Computed values

gaseous La(SH)2, name: bis(sulfanyl)lanthanum | r2SCAN-D4//ωB97X-D3(BJ) (remark: not checked against measurements) | ionization energy without geometry relaxation 5.79 eV | adiabatic ionization energy (AIE) 5.62 eV | vertical electron affinity 1.03 eV
alpha-Al₂O₃ (space group R-3c, no. 167), nitrogen-chlorine pair (N_O–Cl_O), charge +2, atom: Cl with 1 N at 1.80 Å and 3 Al at 2.14 to 2.30 Å, part of the defect | r2SCAN ΔSCF (remark: such values missed their lab check, which had only other elements) | Cl 2p core-level shift with respect to Cl_O in the +1 charge state 1.91 eV | initial-state contribution to the Cl 2p core-level shift relative to substitutional Cl on the O site in charge state +1 2.55 eV | final-state relaxation contribution to the Cl 2p BE shift (reference: Cl on the O sublattice at charge +1) -0.64 eV